Calculated properties

(201) PbNd4Te3 surface [No. 65]; DFT-r2SCAN; non-dissociative NH3 adsorption energy with the r2SCAN functional: -0.95 eV
(111) ThPb3 surface [No. 221]; DFT-r2SCAN; non-dissociative NH3 adsorption energy with the r2SCAN functional: -1.08 eV
Hf2ZrC2 [C2/m], (10-1) surface; DFT-r2SCAN; non-dissociative NH3 adsorption energy with the r2SCAN functional: -1.11 eV
(010) Ti2ZnN surface [No. 63]; DFT-r2SCAN; non-dissociative NH3 adsorption energy with the r2SCAN functional: -0.55 eV
La3AsS3 [P213], (100) surface; DFT-r2SCAN; non-dissociative NH3 adsorption energy with the r2SCAN functional: -0.89 eV
(10-14) SrGaGe surface [No. 194]; DFT-r2SCAN; non-dissociative NH3 adsorption energy with the r2SCAN functional: -0.80 eV
(111) HgPb26 surface [No. 225]; DFT-r2SCAN; non-dissociative NH3 adsorption energy with the r2SCAN functional: -0.24 eV
(310) Sc6As2S surface [No. 12]; DFT-r2SCAN; non-dissociative NH3 adsorption energy with the r2SCAN functional: -0.98 eV
(010) Th2Co2Tl surface [No. 65]; DFT-r2SCAN; non-dissociative NH3 adsorption energy with the r2SCAN functional: -0.64 eV
ZrMnSi [Pnma], (101) surface; DFT-r2SCAN; non-dissociative NH3 adsorption energy with the r2SCAN functional: -1.27 eV
Y3Al [Pm-3m], (100) surface; DFT-r2SCAN; non-dissociative NH3 adsorption energy with the r2SCAN functional: -0.93 eV
Zr3NbC2N2 [R-3m], (01-18) surface; DFT-r2SCAN; non-dissociative NH3 adsorption energy with the r2SCAN functional: -1.02 eV